DFT results

[r²SCAN+SOC] Y₂TeSe in No. 99, neutral Se monovacancy (V_Se), 32 atoms per supercell: density of states within about 0.4 eV of the Fermi level = 0.483 states/eV per atom
[MS-PBEl] WMo5Al2 in P-4m2: density of states within about 0.4 eV of the Fermi level = 0.429 states/eV per atom
[HISS] Al₃NiSr₃Ge₂ in No. 189, Sn at the Al position (Sn_Al), 16.7% Sn substitution: density of states within about 0.4 eV of the Fermi level = 0.246 states/eV per atom
[GGA-PBEsol] CuLa₂Ba in No. 164: density of states within about 0.4 eV of the Fermi level = 1.690 states/eV per atom, elastic constant C11 = 9.35 GPa, elastic constant C12 = 23.69 GPa, elastic constant C13 = 17.21 GPa, elastic constant C33 = 27.92 GPa, elastic constant C44 = 7.30 GPa
[SCAN] Ir₇Sc₄Ge₆ in No. 229, Ag at the Ir position (Ag_Ir) (6-fold site), 14.3% Ag substitution: density of states within about 0.4 eV of the Fermi level = 0.381 states/eV per atom
[r²SCAN] Ni₃CuRhTa in No. 160: density of states within about 0.4 eV of the Fermi level = 0.907 states/eV per atom, shear modulus (Hill average) = 113.2 GPa, Young's modulus (Hill average) = 294.6 GPa, energy of mixing from TaRhNi4 and TaRhCu4 in the F-43m structure = 9.620 meV/atom, Poisson's ratio (Hill average) = 0.301, longitudinal speed of sound in a polycrystal = 5.759 km/s
[SG4] BaAu3Si in R3: density of states within about 0.4 eV of the Fermi level = 0.343 states/eV per atom
[GGA-PBEsol] Zn₃Cu₂Au₃ in No. 189: density of states within about 0.4 eV of the Fermi level = 0.299 states/eV per atom
[r²SCAN+D3(BJ)] Ru₅Nb₃B₂ in No. 127: density of states within about 0.4 eV of the Fermi level = 0.252 states/eV per atom
[HSE06] CuNaKS₂ in No. 36: density of states within about 0.4 eV of the Fermi level = 0.345 states/eV per atom
[HSE12s] Nb₂ZrHfS₈ in No. 12, Br at the S position (Br_S) (site 1 of 4), 1 in every 16 substituted: density of states within about 0.4 eV of the Fermi level = 0.193 states/eV per atom
[HSE06] Ga₃Sr₂ in No. 15: density of states within about 0.4 eV of the Fermi level = 0.458 states/eV per atom
[HSE06] Ti₃NSe in No. 63, S at the Se position (S_Se), 1 in every 6 substituted: density of states within about 0.4 eV of the Fermi level = 0.418 states/eV per atom
[HSE06+D3(BJ)] TiHf₃Se₆Te₂ in No. 10: density of states within about 0.4 eV of the Fermi level = 0.169 states/eV per atom
[SOGGA11] Zr₄CN₃ in No. 123, S at the C position (S_C), 1 in every 4 substituted: density of states within about 0.4 eV of the Fermi level = 0.308 states/eV per atom
[r²SCAN+SOC] Mo₄Hf₂CN₅ in No. 5, neutral Mo-on-Hf antisite defect (Mo_Hf), 36 atoms per supercell: density of states within about 0.4 eV of the Fermi level = 0.345 states/eV per atom
[r²SCAN] Fe₄CaSr₃O₁₂ in No. 123, neutral Sr monovacancy (V_Sr) (site 2 of 3), 40 atoms per supercell: density of states within about 0.4 eV of the Fermi level = 0.191 states/eV per atom, spin polarisation near the Fermi level = -9.27 %, largest spin moment on one atom = 3.145 μB
[MS0] Au₂Sr₂Sb in No. 71, Bi at the Sb position (Bi_Sb), 16.7% Bi substitution: density of states within about 0.4 eV of the Fermi level = 0.426 states/eV per atom
[HSE06] Au₃PdV₄Ti₈ in No. 8: density of states within about 0.4 eV of the Fermi level = 0.605 states/eV per atom
[HSE06] Ru11Rh3 in P3m1: density of states within about 0.4 eV of the Fermi level = 0.708 states/eV per atom
[HSE12s] In₃Pt₂RhMg₃ in No. 157, neutral Mg-on-In antisite defect (Mg_In), 54 atoms per supercell: density of states within about 0.4 eV of the Fermi level = 0.349 states/eV per atom
[r²SCAN+D3(BJ)] 4H(a)-TaSe₂, Pt at the Ta position (Pt_Ta) (site 1 of 3), 1 in every 16 substituted (remark: doubtful: the cells may differ in a second way, such as a distortion that only some of them made, so their differences needn't come from the stated change): density of states within about 0.4 eV of the Fermi level = 0.477 states/eV per atom
[mBEEF] PtZrSe₂Te₂ in No. 164: density of states within about 0.4 eV of the Fermi level = 0.294 states/eV per atom
[GGA-PBEsol] WMoTiO₉ in No. 99 (remark: doubtful: two programs disagree under PBEsol): density of states within about 0.4 eV of the Fermi level = 0.426 states/eV per atom